Computed values

According to r2SCAN+rVV10, potassium hafnium sulfide (K4HfS4) (P-421c) has a computed smallest valence-to-conduction band separation at the same k-point of 3.54 eV.